rev-vdW-DF2 predicts that the reaction Ru(C2H5)Cp(CO)2* + O* → Ru(CH3CH)Cp(CO)2* + OH* on Ru(10-11) (remark: the barrier may be far too high, as the path may not begin at the reactant's lowest pose) has a ZPE correction to the forward barrier of -0.07 eV.
HSE06 on r2SCAN+rVV10 geometries gives monoclinic (P21/c) Hf0.75Zr0.25O2 with Ge on 6.25% of the cation sites (stress-free, one quasi-random Hf23Zr7Ge2O64 cell) (remark: not checked against measurements) an E<sub>HOMO</sub> − E<sub>HOMO</sub>(polar Pca2_1 phase), anion-aligned of 0.07 eV and a ΔE<sub>CBM</sub> vs polar Pca21 phase (anion alignment) of -0.26 eV.
DFT-r2SCAN predicts that the (110) twin boundary in monoclinic HfO<sub>2</sub> with Si substituted on a Hf site (substituting on the most compressed Hf site, charge 0, one solute atom per 1.15 nm²) (remark: not checked against measurements) has an E<sub>seg</sub> vs. substitutional solute in bulk HfO<sub>2</sub> (E<sub>seg</sub> < 0: segregation favored) of -1.20 eV.
r2SCAN+rVV10 predicts that h-BN-like ZnO with 8.33% Be substitution on the cation sublattice, layers constrained to be planar (wz (0001) in-plane lattice, ε<sub>∥</sub> = -3%, 1 SQS, Zn<sub>44</sub>Be<sub>4</sub>O<sub>48</sub>) has an ECN(Zn) of 3.5, an average first-shell bond length of Zn of 1.919 Å, an ECN(Be) of 3.0, an average first-shell bond length of Be of 1.537 Å, an ECN(O) of 3.0 and an average first-shell bond length of O of 1.836 Å.
DFT-r2SCAN gives cubic SiC (carborundum) (space group F-43m) (fully relaxed (110)[1-10] shear deformation) a strain perpendicular to the slip plane at a shear strain of 42% of -7.6 %, a strain perpendicular to the slip plane at a shear strain of 45.5% of -8.4 %, a strain perpendicular to the slip plane at a shear strain of 49% of -9.2 %, a strain perpendicular to the slip plane at a shear strain of 52.5% of -9.8 % and a strain perpendicular to the slip plane at a shear strain of 56% of -10.0 %.
ωB97M-V/SMD//B3LYP-D4 predicts that the wet-etch step in which aqueous OH⁻ breaks the Ge-Si bond of the SiGe cluster model GeH<sub>2</sub>(SiH<sub>3</sub>)-SiH<sub>3</sub> (extra explicit H2O: 4, etchant: 1 mol/L, pathway: direct, no adduct) (remark: this method missed its lab check; no saddle was found, so a constrained structure stands in for it) has a ΔG<sub>TS1</sub> vs. isolated reactants (Ge-O forms, Ge-Si breaks, H transfer, 25 °C) of 115.7 kJ/mol.
DFT-r2SCAN gives a C dangling bond (backed by three Si) with added F near the interface of Al2O3 on 4H-SiC(0001) (1.0 Å into the 4H-SiC from interface 2, the C face, (000-1), of 4H-SiC against Al2O3) (remark: one site in one model; a metastable level in HSE06; a lower structure may be missing; the passivant doesn't stay bonded at the defect; the defect moves or rebonds away from this site; involves a charge that breaks a bond of the interface's own; the carrier is trapped on other atoms nearby; its depth differs with its charge; the same calculation in HSE06 missed its lab check) an ε(-1/-2) − E<sub>VBM</sub>, 4H-SiC of 0.64 eV.
r2SCAN+rVV10 predicts that the band of the O-H stretch of weakly hydrogen-bonded OH bonded to Si (the higher in wavenumber of 2 such; one mode per cell) at the reacting site before the step O-H* + Ir(MeCp)(chd) → O-Ir(chd)* + MeCpH (chd = 1,3-cyclohexadiene) on (101)-oriented alpha-cristobalite SiO<sub>2</sub> with 4.9 Q3 Si-OH surface sites per nm² (1.6 nm² supercell) (remark: such values missed their lab check in r2SCAN+rVV10) has a vibrational frequency in the harmonic approximation of 3773 cm^-1 and a harmonic vibrational frequency upon H-to-D isotopic substitution of 2748 cm^-1.
RPBE gives interstitial B at the coincidence interface of Si-terminated CoSi2(111) with β-Si3N4(0001) (one solute atom per 0.49 nm², matched at 4:1 surface cells, rotated by 0°, Si3N4 strained by -1.2% and -1.2%) (remark: not checked against measurements; an idealized interface, with no sites tried inside the Si3N4; it's nearly two separate defects in one place; depends on the coverage, as the cell is narrow) a segregation energy from its most stable form, which pushes one Co off its site into an interstice, in bulk CoSi2 (negative if bound) (most stable site) of 0.11 eV.
rev-vdW-DF2//r2SCAN+rVV10 predicts that the removal of one surface atom as TiBr4(g) on tetragonal SrTiO<sub>3</sub>(001) (TiO<sub>2</sub> termination), clean at the outset, after O→Br exchange of 5.0 O per nm² with 2 Br per O removed (surface unit cell of 1.21 nm²) (remark: not checked against measurements; a rebuilt layer, which a real surface needn't reach; an upper bound) has a lowest removal energy found among the sites, with any ligands supplied by the surface of 2.25 eV.
ωB97M-V//ωB97X-D3(BJ) predicts that the gas-phase formation of Mo(CH<sub>3</sub>)<sub>4</sub>Cl and Al(CH<sub>3</sub>)<sub>2</sub>Cl from Mo(CH<sub>3</sub>)<sub>3</sub>Cl<sub>2</sub> and Al(CH<sub>3</sub>)<sub>3</sub> via ligand exchange has an Eckart tunnelling factor κ at 100 °C for the highest TS of 1, an Eckart tunnelling factor κ at 200 °C for the highest TS of 1, an Eckart tunnelling factor κ at 300 °C for the highest TS of 1 and an Eckart tunnelling factor κ at 400 °C for the highest TS of 1.
RPBE ΔSCF on r2SCAN+rVV10 geometries predicts that a surface Ti atom (bonded to H and 9 Ti, and to N of the adsorbate; 0.1 Å above the adsorbate-free surface's top heavy atom) beside the adsorbed product of the step N2H4 → NHNH2* + H* (N2H4 dissociates at a bond to H) on bare Ti(0001) (coverage 0.84 per nm²) (remark: its lab check passed, but had no case like this; the product may have lower forms) has a Ti 2p3/2 core-level binding energy relative to E<sub>F</sub> (calibrated against one experimental peak) of 453.85 eV and a Ti 2p3/2 BE shift from the substrate signal of 0.11 eV.
r2SCAN+rVV10 predicts that an F atom (bonded to C; one of 6 alike) of intact adsorbed hexafluoroacetylacetone (enol) on pristine Cu(100) (adsorbed at a surface density of 0.99 × 10¹⁴ per cm²) has a F–C bond length of 1.35 Å and a vertical distance above the highest heavy atom of the adsorbate-free surface of 2.6 Å.
r2SCAN on HSE06 geometries gives a vacancy of Ge next to interstitial F in diamond-cubic Ge (space group Fd-3m) (at the measured lattice, charge 0, spin 1/2, about Cs symmetry, nucleus: Ge with 4 Ge at 2.44 to 2.47 Å, 6.08 Å from the atom with the most spin, mean of 2 alike) (remark: sensitive to the k-mesh; the isotropic part lacks core polarization) an isotropic component of the germanium-73 hyperfine tensor of -16.5 MHz and a b(⁷³Ge) (hyperfine tensor with A∥ = a + 2b) of -0.72 MHz.
PBEsol on HSE06 geometries predicts that Cu<sub>Zn</sub>-S<sub>O</sub> in zincite (zinc monoxide) (charge +2, spin 1/2, about C1 symmetry, nucleus: S with 1 O at 1.65 Å, 1 Cu at 2.18 Å and 2 Zn at 2.38 to 2.41 Å, part of the defect, 2.18 Å from the atom with the most spin) (remark: the isotropic part lacks core polarization) has an isotropic hyperfine parameter a for ³³S of 31.4 MHz and an anisotropic ³³S hyperfine parameter b (A∥ = a + 2b) of 25.4 MHz.
optB86b-vdW gives a bilayer of HfSSe (S-Hf-Se from the bottom) on HfSSe (Se-Hf-S from the bottom) in AcB CaB stacking (sites lettered from the bottom, anions in capitals) (remark: not checked against measurements; sensitive to the choice of valence shells) an interlayer distance between facing atomic planes of 3.030 Å.
rev-vdW-DF2 gives PH<sub>3</sub>* → PH<sub>2</sub>* + H* on the Si-terminated Mo<sub>5</sub>Si<sub>3</sub>(110) surface a P-H bond length in the transition state (breaking bond) of 1.75 Å, a transition-state imaginary-mode wavenumber with immobile slab atoms, sign dropped of 409 cm^-1, a net Bader charge of the adsorbate at the transition state of -0.25 e and a ZPE correction to the forward barrier of -0.05 eV.
transition-state theory on HSE06-D3(BJ)//r2SCAN+rVV10 predicts that the reaction GeH4(g) → GeH3* + H* (dissociative adsorption; GeH3 goes to the N atom and H to the In atom) at two top atoms that face each other across a trough (bare In and bare N) on bare InN(10-10) surface (surface cell area 1.61 nm²) (remark: r2SCAN+rVV10 missed its lab check on barriers) has a log10(rate/s⁻¹) per free site from the gas at 1 Torr, 700 °C of 4.4, a log10 of the surface reaction rate constant in s⁻¹, starting from the adsorbed state, at 400 °C of 10.7, a log10 of the surface reaction rate constant in s⁻¹, starting from the adsorbed state, at 550 °C of 10.8 and a log10 of the surface reaction rate constant in s⁻¹, starting from the adsorbed state, at 700 °C of 11.0.
LAK on r2SCAN geometries predicts that a Zn atom (bonded to 4 O at 1.91 to 2.06 Å) in amorphous indium zinc oxide with an atomic In:Zn ratio of 1:3 (pristine structure from quench run 5) (remark: such values missed their lab check; a learned potential made the glass) has a ⁶⁷Zn quadrupole coupling constant (C_Q) of 29.4 MHz.
r2SCAN ΔSCF on r2SCAN+rVV10 geometries gives a Cl atom (bonded to Ta, and to 2 Co of the surface; one of 2 alike) of intact adsorbed TaCl5 on pristine Co(0001) (adsorbed at a surface density of 1.19 × 10¹⁴ per cm²) (remark: its lab check passed, but had no case like this) a Cl 2p3/2 core-level binding energy relative to E<sub>F</sub> (calibrated against one experimental peak) of 198.89 eV.
r2SCAN+rVV10 gives polar orthorhombic (Pca21) Hf0.5Zr0.5O2 with Sc on 3.12% of the cation sites and H on 1.56% of the anion sites (stress-free, one quasi-random Zr16Hf15ScO63H cell) (remark: not checked against measurements) an orientationally averaged ε<sub>∞</sub> of 4.90.
binary-encounter-Bethe (BEB) theory on G0W0 levels//ωB97X-D3(BJ) gives gaseous [AlF3]2 (name: aluminium trifluoride dimer) (remark: not checked against measurements) an electron-impact total ionization cross section (TICS) at 20 eV of 1.10 Å², an electron-impact total ionization cross section (TICS) at 30 eV of 4.36 Å², an electron-impact total ionization cross section (TICS) at 50 eV of 8.01 Å², an electron-impact total ionization cross section (TICS) at 70 eV of 9.62 Å², an electron-impact total ionization cross section (TICS) at 100 eV of 10.4 Å² and an electron-impact total ionization cross section (TICS) at 200 eV of 9.63 Å².
DFT-HSE06 predicts that Mn on B's site in cubic BAs (space group F-43m) (in its lowest form at each charge) (remark: not checked against measurements) has a relaxation volume in charge state -1 with the Fermi level at the valence band maximum of 18.0 Å³, a defect relaxation volume in charge state -1 at E<sub>F</sub> = E<sub>CBM</sub> of 19.1 Å³, a strain derivative of the defect formation energy, dE_f/dε, for biaxial tension in the (001) plane, q = -1, E<sub>F</sub> at the VBM of -249 meV/% and a ∂E<sub>form</sub>/∂ε for [110] uniaxial loading with free lateral relaxation, tensile strain positive, charge -1, Fermi energy at the VBM of -122 meV/%.
r2SCAN on r2SCAN+rVV10 geometries predicts that a C atom (bonded to 3 C and Ru) of intact adsorbed Ru(EtCp)2 on pristine Rh(111) (adsorbed at a surface density of 1.01 × 10¹⁴ per cm²) (remark: partly dissociated, with a bond stretched by over 18%; a charge-transfer final state, so the main line may lie higher) has a QTAIM charge of C in the presence of the core hole, including the hole's charge of -1.21 e and a change in adsorbate Bader electron population from the ground state to the core-hole state (overestimates electron transfer) of 0.87.
DFT-HSE06 predicts that Be<sub>Ga</sub>-Be<sub>Ga</sub> in β-gallium sesquioxide (space group C2/m) (charge -1, spin 1/2, on the Ga site with 4 O at a mean 1.84 Å and the Ga site with 4 O at a mean 1.84 Å, about Cs symmetry, nucleus: O with 2 Be at 1.81 Å and 1 Ga at 2.12 Å, with the most spin) has a p-orbital spin population in the atom's PAW sphere of 0.714 electrons.
r2SCAN-D4//ωB97X-D3(BJ) predicts that the gas-phase ion-pair formation e⁻ + Ge(OH)(iPr-amd) → Ge(OH)⁺ + iPr-amd⁻ + e⁻ (iPr-amd: N,N'-diisopropylacetamidinato) (remark: not checked against measurements) has a 0 K thermochemical limit for the reaction of 8.79 eV.
PBEsol on r2SCAN geometries gives the Sc<sub>Al</sub> defect in cubic Ir-Al compound IrAl (space group Pm-3m) (remark: not checked against measurements) a solution energy of Sc relative to bulk Sc and bulk Al of -0.24 eV.
LAK on r2SCAN geometries predicts that an O atom (bonded to 1 Ga and 2 Zn; 2.81 Å from the defect) at interstitial H (charge -1; as H on metal; nearest metals Ga at 1.6 Å, Zn at 1.8 Å, Zn at 3.0 Å, Ga at 3.4 Å and Ga at 3.4 Å) in amorphous Ga-Zn oxide (Ga:Zn = 2:1) (remark: such values missed their lab check; a learned potential made the glass; usually not the lowest form at this charge) has a nuclear quadrupole coupling constant C_Q of ¹⁷O of 5.13 MHz.
RPBE on rescaled r2SCAN geometries predicts that the Cl<sub>i</sub> defect in orthorhombic Mo<sub>2</sub>C (molybdenum hemicarbide) (space group Pbcn) (most stable site, Cl next to 6 Mo and 3 C, host C displaced off the lattice sites, Cl taken from Cl<sub>2</sub> gas) (remark: not checked against measurements; the lowest interstitial has a host atom off its site, which may take a high barrier to reach; in the undisturbed crystal it would dissolve less, bind to vacancies more strongly and perhaps move faster) has an energy of solution ΔE<sub>sol</sub> (ZPE not included) of 5.34 eV and a ZPE-corrected solution energy (ZPE from r2SCAN) of 5.39 eV.
DFT-r2SCAN gives interstitial Ni in ZrC (space group Fm-3m) a Bader charge on Ni of -0.02 e, a Ni magnetic moment of 0 μ_B, a relaxation volume of 14.6 Å³, a shortest nickel-carbon distance of 2.04 Å and a shortest nickel-zirconium distance of 2.29 Å.
HSE06-D3(BJ)//r2SCAN+rVV10 predicts that the reaction Ag(CO)* + Cl* → Ag vacancy + AgCl(CO)(g) at a top Ag atom (originally bonded to 4 Cl) on AgCl(100) facet (surface unit cell of 1.81 nm²) (remark: not checked against measurements; the whole slab distorted, so it may not be the real surface) has a ΔE<sub>des</sub> of the etch product of 2.12 eV.
transition-state theory on HSE06-D3(BJ)//r2SCAN+rVV10 gives the reaction H2S → SH* + H* (dissociative adsorption) on bare monoclinic WO3(001) (1.08 nm² cell) (remark: r2SCAN+rVV10 missed its lab check on barriers) a log10 of the surface reaction rate constant in s⁻¹, starting from the adsorbed state, at 400 °C of 4.2.